The (100) surface of PdTe2O5 (C2/c) (ending in Te over 2 O, from the bulk band edges) was studied in r²SCAN+rVV10, where its CBM depth below vacuum equals 3.8 eV.
Within hybrid DFT (HSE06), C₁₈H₂₀CuN₄O₆(010) (P1̄, no. 2) (top layer H, then O (out of COH), N, H, C, CH (out of COH), CH, C and C, from the bulk band edges) is found to have a CBM depth below vacuum of 2.2 eV.
Within r²SCAN+U, Co₄O₈Sr(001) (C2/m, no. 12) (top layer a half layer of Sr, then 4 O, from the bulk band edges) is found to have a CBM depth below vacuum of 1.7 eV.
The (111) surface of C12H8Hg2I4N6 (P-1) (ending in I (out of C2N2I) over I, from the bulk band edges) was studied in hybrid DFT (HSE06), where its CBM depth below vacuum equals 5.2 eV.
Within DFT (r2SCAN), gold(III) phosphate(110) (C2/c, no. 15) (top layer a half layer of Au, then 2 O, from the bulk band edges) is found to have a CBM depth below vacuum of 6.2 eV.
Ca₃FN₃Si(021) (C2/c, no. 15) (top layer a half layer of Ca₂N₂, then Ca, from the bulk band edges) was studied in DFT (r2SCAN), where its CBM depth below vacuum equals 0.1 eV.
Within DFT (r2SCAN), GaS₅Sr₂Y(100) (Cmc2₁, no. 36) (top layer GaS5Sr2Y, then GaS5Sr2Y, from the bulk band edges) is found to have a CBM depth below vacuum of 3.2 eV.
Within hybrid DFT (HSE06), the (001) surface of Ca4N2S (Cmcm) (ending in Ca over N, from the bulk band edges) is found to have a CBM depth below vacuum of 0.9 eV.
The (100) surface of AgInAl4Te8 (C2) (ending in Te (out of AlTe2) over AlTe (out of AlTe2) and Te, from the bulk band edges) was studied in hybrid DFT (HSE06), where its CBM depth below vacuum equals 4.5 eV.
Within hybrid DFT (HSE06), CaO₈P₂Si(112̄) (C2/m, no. 12) (top layer O, then O, from the bulk band edges) is found to have a CBM depth below vacuum of 1.4 eV.
Within DFT (r2SCAN), the (010) surface of Bi2Ti2O7 (C2/m) (ending in Bi over 2 O, from the bulk band edges) is found to have a CBM depth below vacuum of 2.6 eV.
Within hybrid DFT (HSE06), the (001) surface of Ba2LaNbO6 (C2/m) (ending in half a plane of La over O, from the bulk band edges) is found to have a CBM depth below vacuum of -0.8 eV.
The (111̄) facet of kosmochlor (CrNaO₆Si₂) (top layer NaO, then SiO, from the bulk band edges) was studied in hybrid DFT (HSE06), where its CBM depth below vacuum equals 2.9 eV.
Within hybrid DFT (HSE06), Ca₂GaMoO₆(001) (P2₁/c, no. 14) (top layer 2 O, then GaMo, from the bulk band edges) is found to have a CBM depth below vacuum of 3.6 eV.
CuRhS₄Sn(001) (Imma, no. 74) (top layer 2 S, then 2 Sn, from the bulk band edges) was studied in hybrid DFT (HSE06), where its CBM depth below vacuum equals 4.3 eV.
Within r²SCAN+U, the (001) surface of BaMn2Si2O7 (C2/c) (ending in MnO over O, from the bulk band edges) is found to have a CBM depth below vacuum of 1.8 eV.
Within hybrid DFT (HSE06), the (21-34) surface of Y3InO6 (R-3) (ending in Y2O2 over O, from the bulk band edges) is found to have a CBM depth below vacuum of 1.0 eV.
BaBi₆O₂₀P₄(001) (P1̄, no. 2) (top layer Bi, then O, from the bulk band edges) was studied in hybrid DFT (HSE06), where its CBM depth below vacuum equals 1.8 eV.
Within hybrid DFT (HSE06), Ba₂BiInSe₅(100) (Cmc2₁, no. 36) (top layer Ba₂BiInSe₅, then Ba₂BiInSe₅, from the bulk band edges) is found to have a CBM depth below vacuum of 3.3 eV.
Within DFT (r2SCAN), Ir₂NbSb₂Sc(001) (Pmn2₁, no. 31) (top layer a half layer of Ir, then Ir and NbSb, from the bulk band edges) is found to have a CBM depth below vacuum of 3.6 eV.
Within hybrid DFT (HSE06), the (01-12) surface of CsMgH3 (R-3m) (ending in half a plane of H over Cs, from the bulk band edges) is found to have a CBM depth below vacuum of 1.0 eV.
The (112) surface of Ba2CuWO6 (I4/mmm) (ending in half a plane of O over O and Ba2CuWO2, from the bulk band edges) was studied in hybrid DFT (HSE06), where its CBM depth below vacuum equals 3.3 eV.
Within DFT (r2SCAN), Al₂Cu₃GaSe₆(111) (C2, no. 5) (top layer 3 Cu, then 3 Se, 3 Cu, 3 Se and 3 Al, from the bulk band edges) is found to have a CBM depth below vacuum of 4.0 eV.
Within hybrid DFT (HSE06), vanadium(II) oxide(101) (Pmmn, no. 59) (top layer VO, then VO, from the bulk band edges) is found to have a CBM depth below vacuum of -0.6 eV.
The (110) surface of Zn3BeSe4 (I-42m) (ending in Se over 2 Zn, from the bulk band edges) was studied in DFT (r2SCAN), where its CBM depth below vacuum equals 3.5 eV.
Within r²SCAN+rVV10, PuBr3-type dysprosium trichloride(010) (top layer Cl, then 2 Cl, from the bulk band edges) (remark: 4f levels left out) is found to have a CBM depth below vacuum of 3.9 eV.
The (001) surface of RbGdTe4 (P4/nbm) (ending in half a plane of Rb over 2 Te, from the bulk band edges) was studied in hybrid DFT (HSE06) (remark: The ionisation energy lies outside the usual range, so it may be wrong), where its CBM depth below vacuum equals 0.8 eV.
Within hybrid DFT (HSE06), the (102) surface of SrCuSF (P4/nmm) (ending in CuF over SrS, from the bulk band edges) is found to have a CBM depth below vacuum of 1.4 eV.
Within hybrid DFT (HSE06), Ca₆NbO₈(111) (Fm3̄m, no. 225) (top layer a half layer of Ca, then O, from the bulk band edges) is found to have a CBM depth below vacuum of 2.3 eV.
Within hybrid DFT (HSE06), the (001) surface of AgPdRhO4 (Imma) (ending in 2 O over 2 Rh, from the bulk band edges) is found to have a CBM depth below vacuum of 4.8 eV.
Within r²SCAN+rVV10, the (001) surface of PaCl5 (C2/c) (ending in Cl over Cl and PaCl, from the bulk band edges) is found to have a CBM depth below vacuum of 6.1 eV.
CaF₆Rh(0001) (R3̄, no. 148) (top layer 3 F, then Rh, from the bulk band edges) was studied in hybrid DFT (HSE06), where its CBM depth below vacuum equals 8.0 eV.